Computed values

Zn2Cd3Sn3O8 in P4mm | PBE+D3(BJ) | a 4.025 angstrom | unit-cell parameter c 15.87 angstrom | mass density 6.148 g/cm^3 | average nearest-neighbour interatomic distance 2.166 angstrom | shortest center-to-vertex distance in the Sn coordination polyhedron 2.252 angstrom | maximum distance from Sn to its first-shell neighbors 2.293 angstrom
monoclinic Rb2Co3CrF12 in C2/m | PBE+U | a 12.67 angstrom | length of lattice vector b 7.359 angstrom | unit-cell parameter c 7.432 angstrom | angle β between the conventional lattice vectors a and c 125.2 °
tetragonal Hf2SnSiO8 in I-4m2 | DFT-PBEsol | a 6.703 angstrom | unit-cell parameter c 6.365 angstrom | mass density 7.337 g/cm^3 | average nearest-neighbour interatomic distance 1.839 angstrom
hexagonal ordered Pd2Ge0.5Si0.5 in P-6 | DFT-r2SCAN | a 6.586 angstrom | unit-cell parameter c 6.991 angstrom | mass density 9.987 g/cm^3 | average nearest-neighbour interatomic distance 2.497 angstrom | shortest center-to-vertex distance in the Ge coordination polyhedron 2.458 angstrom | maximum distance from Ge to its first-shell neighbors 2.753 angstrom